First-principles data

## tetragonal B4Co4Sc (I4_1/acd)
r²SCAN results
crystallographic density D_x: 6.52 g/cm^3
energy of cohesion: 5.73 eV per atom

## hexagonal BBeTa (P6_3/mmc)
r²SCAN results
crystallographic density D_x: 11.26 g/cm^3
energy above the convex hull of competing phases: 18 meV atom⁻¹
energy of cohesion: 6.69 eV per atom
electronic DOS g(E_F): 0.08 per eV per atom

## RbKGe2O3 (R-3m)
r²SCAN results
crystallographic density D_x: 3.80 g/cm^3
energy of cohesion: 4.13 eV per atom

## orthorhombic BaO2Zn (Pnma)
r²SCAN results
crystallographic density D_x: 6.15 g/cm^3
energy of cohesion: 4.50 eV per atom